Simulation summary

With r2SCAN+rVV10, we obtain for a single In atom adsorbed on Ir(100) (remark: this method missed its lab check on metal adatoms) an adsorption energy from the free atom (negative if bound) of -4.598 eV.
Calculations on a Ga atom (bonded to 4 O; 3.39 Å from the defect) at interstitial H (charge -1; as H on metal; nearest metals Ga at 1.5 Å, Ga at 2.7 Å, Ga at 2.8 Å, Ga at 3.2 Å and Zn at 3.4 Å) in Ga-Zn-O in the amorphous phase (Ga:Zn at. ratio 5:1) with r2SCAN (remark: such values missed their lab check; a learned potential made the glass; usually not the lowest form at this charge) yield a quadrupole coupling C_Q of ⁷¹Ga of 15.7 MHz and a field-gradient asymmetry η of 0.49.
With HSE06, we obtain for Si on Zr's site next to a vacancy of O in monoclinic ZrO2 [P21/c] (charge +1, spin 1/2, on the O site with 3 Zr at a mean 2.09 Å, about C1 symmetry, nucleus: O with 1 Si at 1.68 Å and 2 Zr at 2.20 to 2.24 Å, 3.78 Å from the atom with the most spin) (remark: this charge is never the stable one) an isotropic ¹⁷O hyperfine coupling a of -5.16 MHz, an axial ¹⁷O hyperfine coupling b (A∥ = a + 2b) of -1.28 MHz, a quadrupole coupling eQVzz/h of ¹⁷O of -4.26 MHz, a field-gradient asymmetry η of 0.62, a net spin on the atom (in its Voronoi cell) of 0.018 electrons and a net s spin on the atom (in its PAW sphere) of 0.001 electrons.
With RPBE, we obtain for a single Rh adatom at a close-packed step of Nb(110) (remark: the same calculation in r2SCAN+rVV10 missed its lab check on barriers; the slab's magnetism may be an artefact) a hopping barrier on the upper terrace of 0.437 eV, a hopping barrier along the step's foot of 0.447 eV, a barrier for descending the step by a hop, from its upper edge of 1.212 eV, a Ehrlich-Schwoebel barrier by a hop (descent saddle less terrace saddle) of 0.846 eV, a barrier for descending the step by exchange, from its upper edge of 0.656 eV and a Ehrlich-Schwoebel barrier by exchange (descent saddle less terrace saddle) of 0.290 eV.
Calculations on Ge substituting for Si at the 30° Si-core basal Shockley partial in SiC [P63mc] (4H polytype, Burgers vector 1/3⟨1-100⟩, line along ⟨11-20⟩, glide plane (0001), core structure: glide set, with its core atoms paired along the line, one defect per 12.3 Å of line) with r2SCAN (remark: this method missed its lab check in Si) yield a binding energy to the dislocation (positive if they attract, Fermi level 0.44 eV above the valence band) of 0.16 eV and a binding energy to the dislocation (positive if they attract, Fermi level 2.44 eV above the valence band) of 0.16 eV.
Calculations on a Ga atom (bonded to 5 O; 3.79 Å from the defect) at interstitial H (charge -1; as a hydroxyl; nearest metals Ga at 2.6 Å, Ga at 2.6 Å, Ga at 2.8 Å, Ga at 2.8 Å and In at 3.0 Å) in amorphous In-Ga oxide (In:Ga = 1:5) with LAK on r2SCAN geometries (remark: such values missed their lab check; a learned potential made the glass; the structure isn't a minimum in HSE06; metals trap two of the electrons, and in HSE06 such forms are almost never as stable as charge +1; includes a lasting rearrangement of the glass) yield a quadrupole coupling C_Q of ⁷¹Ga of 27.0 MHz.
With r2SCAN+rVV10, we obtain for 2H-WSe2 (P63/mmc) with O on 1% of the Se sites (3.2×10²⁰ cm⁻³) (bulk layered crystal, periodic array of neutral dopants, at the undoped r2SCAN+rVV10 lattice) (remark: not checked against measurements) a mean linear lattice strain if the cell were freed of -0.089 %, a lattice strain along c if the cell were freed of 0.094 %, a lattice strain perpendicular to c if the cell were freed of -0.180 %, a linear lattice strain per dopant density of -2.75 Å³ and a theoretical change in the band gap from the dopants' lattice strain alone of 0.006 eV.
Calculations on an unsupported 6-cation-layer (001) slab cleaved from ferroelectric o-Hf0.5Zr0.5O2 (Pca21) (polar axis c, Hf and Zr in alternate planes, 1×2 cell, with 2 × (OH⁻ added on the positive face and H⁺ added on the negative face), doped with 1 Ba for Hf and 1 O vacancy per 53 Å² cell, dopants in the outermost cation layer at the polarization's positive face) with one-shot HSE06 on r2SCAN+rVV10 orbitals and geometries (remark: not checked against measurements; includes a lasting rearrangement of the host; sensitive to the arrangement of H; the k-mesh can miss a band edge) yield an ionisation energy (polarization's positive face) of 7.52 eV, an ionisation energy (polarization's negative face) of 6.31 eV, an electron affinity (polarization's positive face) of 2.52 eV, an electron affinity (polarization's negative face) of 1.32 eV and a theoretical band gap (counting any surface states) of 5.00 eV.
Calculations on the reaction SiHCl3* → SiCl3* + H* on Si-terminated tetragonal MoSi2(112) precovered with 3.6 (Cp) per nm² (1.65 nm² cell) with optB88-vdW//rev-vdW-DF2 (remark: the same calculation in rev-vdW-DF2 missed its lab check on clean surfaces' barriers; the barrier may be too high, as the path starts above the reactants' lowest state; the layer rearranges into a higher form than its reference, and a lower one may exist; the search may have missed a lower arrangement of the layer; the barrier may be too low, as DFT didn't follow the whole path) yield an activation barrier from the adsorbed reactant of 1.70 eV and an energy of the transition state relative to the gas-phase reactant of 1.22 eV.
With r2SCAN, we obtain for an O atom (bonded to 2 In and 2 Zn; 3.46 Å from the defect) at an O vacancy holding one H (charge +1; as H on metal; the missing O was bonded to 1 In and 2 Zn; nearest metals Zn at 1.9 Å, Zn at 2.0 Å, In at 2.3 Å, Zn at 2.8 Å and Zn at 3.1 Å) in amorphous In-Ga-Zn oxide (In:Ga:Zn = 5:1:6) (remark: such values missed their lab check; a learned potential made the glass; includes a lasting rearrangement of the glass) a quadrupole coupling C_Q of ¹⁷O of -3.80 MHz and a field-gradient asymmetry η of 0.71.
With r2SCAN ΔSCF on r2SCAN+rVV10 geometries, we obtain for a C atom (in C2H7NSSb; bonded to 3 H and N; one of 2 alike) of the adsorbed product of the step O-Sb(NMe2)2* + H2S → O-Sb(NMe2)(SH)* + HNMe2 (earlier: Sb(NMe2)3 binds at O-H and loses NMe2 as HNMe2) on α-cristobalite SiO2(101) with 4.9 Q³ silanols/nm² (coverage 0.61 per nm²) (remark: not checked against measurements; the product may have lower forms; less sure, as electrons probably drifted into a level that the hole pulls down) a core-level C 1s binding-energy shift (relative to C bonded to 3 H and N in gaseous Sb(NMe2)3) of 0.53 eV and a final-state (screening) part of the C 1s shift (relative to C bonded to 3 H and N in gaseous Sb(NMe2)3) of -0.47 eV.
With DD-PBE0 on HSE06 geometries, we obtain for Os on Ti's site in rutile TiO2 [P42/mnm] (charge +3, spin 1/2, about D2h symmetry, nucleus: Os with 6 O at 1.84 to 1.88 Å, part of the defect and with the most spin) (remark: transition-metal guests' couplings missed their lab check; much of the isotropic part may be the PAW potential's error; the PAW potential made test molecules' isotropic parts too large; the orbital term is left out, and may be large; the isotropic part lacks core polarization) an isotropic ¹⁸⁹Os hyperfine coupling a of -296 MHz.
With harmonic transition-state theory on RPBE//rev-vdW-DF2, we obtain for CH3CH(CH3)OH* → CH3CH(CH2)OH* + H* on Rh(111) already carrying 6.0 × 10¹⁴ Cl adatoms/cm² (1.01 nm² cell) (remark: may be too fast, as any rise to the separated fragments isn't counted; the reactant is unbound in this method, so this means little) a log10 of the forward rate constant in s⁻¹ (200 °C) of 0.7, a log10 of the forward rate constant in s⁻¹ (300 °C) of 2.6 and a log10 of the forward rate constant in s⁻¹ (400 °C) of 3.9.
With r2SCAN, we obtain for an extra Ir atom in amorphous Sc2O3 (charge +1, mean over cells' lowest sites) (remark: a learned potential made the glass) a Bader charge of Ir of 0.41 e and a net spin moment of 0.0 μB.
With optB88-vdW on rev-vdW-DF2 geometries, we obtain for an ordered monolayer of the alcohol C18H38O (R-OH → RO* + H*, R = octadecyl, H* on a surface anion) on bare GaN(10-10) (4.06 molecules per nm², 2 per cell) (remark: this kind of calculation missed its lab check; such changes were mostly too negative) a change in work function on coating (the step in the vacuum level, with no band bending) of -0.35 eV.
Calculations on CHC(C)NCCHN* → CHC(C)N* + CCHN* on Co/Si-terminated CoSi2(110) with RPBE//rev-vdW-DF2 (remark: not checked against measurements) yield a reaction energy (each species adsorbed separately) of -1.08 eV.
With RPBE//rev-vdW-DF2, we obtain for Hf(N(CH3)2)2CpN adsorbed on Hf/N-terminated HfN(100) (remark: the same calculation in rev-vdW-DF2 missed its lab check) a formation energy (against Hf(s), CH4(g), NH3(g) and H2(g)) of 8.61 eV.
Calculations on an H atom (neighbours Zn at 1.82 Å (which has 4 O), In at 1.96 Å (5 O); nearest O at 2.61 and 2.70 Å) at interstitial H (charge -1; as H on metal; nearest metals Zn at 1.8 Å, In at 2.0 Å, Zn at 2.8 Å, Zn at 3.0 Å and In at 3.0 Å) in In-Zn-O in the amorphous phase (In:Zn at. ratio 1:2) with LAK on r2SCAN geometries (remark: such values missed their lab check, which had only other elements; a learned potential made the glass; usually not the lowest form at this charge) yield a quadrupole coupling C_Q of ²H of 0.047 MHz and a field-gradient asymmetry η of 0.15.
Calculations on a single Al atom adsorbed on Mo(211) with PBEsol (remark: the same calculation in r2SCAN+rVV10 missed its lab check on barriers) yield a hopping diffusion barrier in the easiest direction of 0.424 eV, a hopping diffusion barrier in the second easiest direction of 1.831 eV and a barrier for exchange with a surface atom of 1.653 eV.
Calculations on a complex of Au on a lattice site and Sn on a lattice site in diamond cubic Si (in its lowest form at each charge) with HSE06 (remark: the spin is unsure) yield a change in formation energy at a hydrostatic volume change of -1.5% (charge -1, Fermi level at the valence band top) of 124 meV, a change in formation energy at a hydrostatic volume change of +1.5% (charge -1, Fermi level at the valence band top) of -123 meV, a change in formation energy at -2% biaxial strain in the (001) plane in the most favourable orientation (charge -1, Fermi level at the valence band top) of -58 meV, a change in formation energy at +2% biaxial strain in the (001) plane in the most favourable orientation (charge -1, Fermi level at the valence band top) of -593 meV, a change in formation energy at -1% strain under uniaxial stress along [110] in the most favourable orientation (charge -1, Fermi level at the valence band top) of -150 meV and a change in formation energy at +1% strain under uniaxial stress along [110] in the most favourable orientation (charge -1, Fermi level at the valence band top) of -152 meV.
With HSE06 (partly with r2SCAN force constants) + T-matrix and Boltzmann transport, we obtain for Ca on In's site in bixbyite In2O3 [Ia-3] (C2-symmetric In site, charge +1, no free-carrier scattering, 1e20 defects/cm³) (remark: the same calculation in r2SCAN missed its lab check on dopants that give free carriers; the defect's scattering is probably a little low) a mean phonon-defect scattering rate (0.5 THz) of 0.060 ns⁻¹, a mean phonon-defect scattering rate (1 THz) of 0.92 ns⁻¹, a mean phonon-defect scattering rate (1.5 THz) of 4.7 ns⁻¹, a mean phonon-defect scattering rate (2 THz) of 16 ns⁻¹, a mean phonon-defect scattering rate (3 THz) of 57 ns⁻¹ and a mean phonon-defect scattering rate (4 THz) of 73 ns⁻¹.
With RPBE//rev-vdW-DF2, we obtain for the reaction 2 Ni(iPr-amd)2(g) + 7 Al(CH3)3(g) → Ni2Al3(s) + 4 Al(iPr-amd)(CH3)2(g) + 13/3 CH3CCH(g) + 65/6 H2(g) (iPr-amd: N,N'-diisopropylacetamidinate) (remark: this method missed its lab check, putting depositions too far uphill) an electronic reaction energy of 1.15 eV, a reaction free energy with each gas at 1 bar (200 °C) of -5.39 eV, a reaction free energy with each gas at 1 bar (300 °C) of -6.39 eV and a reaction free energy with each gas at 1 bar (400 °C) of -7.41 eV.
With r2SCAN with HSE06 band edges, we obtain for Pt replacing Hf in ordered Hf0.5Zr0.5O2 [Cmmm] (in the growth that favours it most, with chemical potentials relative to the elements of 0 eV for Pt and -9.21 eV for Hf) (remark: the host itself is unstable; the chemical potentials are unsure; not checked against measurements) a formation energy with Fermi level at valence band top (charge +2) of -1.01 eV, a formation energy with Fermi level at valence band top (charge +1) of -0.37 eV, a formation energy with Fermi level at valence band top (charge 0) of 0.68 eV, a formation energy with Fermi level at valence band top (charge -1) of 3.92 eV, a formation energy with Fermi level at valence band top (charge -2) of 7.31 eV and a formation energy with Fermi level at valence band top (charge -3) of 11.75 eV.
With r2SCAN, we obtain for Re migration by the vacancy mechanism in PtAl2 [Fm-3m] (on Al's site, paired with a vacancy of Al) (remark: a structure wasn't relaxed in its final electronic state) a Bader charge of Re (at the transition state) of 0.01 e, a magnetic moment of Re (at the transition state) of 1.56 μB, a relaxation volume (at the transition state) of -2.0 Å³, a shortest Re-Pt distance (at the transition state) of 2.50 Å and a shortest Re-Al distance (at the transition state) of 2.67 Å.